| crystal | space group | system | functional | remark | result |
|---|---|---|---|---|---|
| V4SiSe8 | F-43m, cubic | (001) slab, 5.0 Å thick film | DFT (PBEsol) | - | work function 4.72 eV |
| Bi2OSF2 | Pmc2_1, orthorhombic | Sn_Bi center (7-fold site), 1 in every 8 substituted | r²SCAN+D3(BJ) | - | total spin magnetic moment of the cell 1 μB; maximum local spin moment 0.162 μB |
| GaZn2LaGe | Imm2, orthorhombic | (010) slab, 8.6 Å thick film | HSE06 hybrid DFT | doubtful: it includes the strain energy of another functional's geometry | surface energy γ 0.89 J m⁻² |
| RbK5As2 | P3m1 | (11-20) surface, 11.5 Å film | r2SCAN meta-GGA | - | surface energy γ 0.27 J m⁻² |
| BiSnSc4N2 | P-6m2, hexagonal | (11-20) slab, 5.0 Å thick film | DFT-LDA | - | work function 3.62 eV |
| Rb2AgBiCl6 (rubidium silver bismuth chloride) | I4/m, tetragonal | - | PET-OMAD-S (machine-learned potential) | - | cell volume per atom 29.2 Å^3/atom |
| MgCs2Br4 | I4/mmm, tetragonal | - | DFT (PBEsol) | - | static εr 7.7 |
| CuAuBa | P-6m2, hexagonal | Pt_Au center, 1 in every 8 substituted | r2SCAN meta-GGA | - | unit-cell edge length a 4.532 Å; c-axis length 4.423 Å; avg. dopant–NN distance (3 neighbors) 2.546 Å; relative change in volume per atom -1.146 % |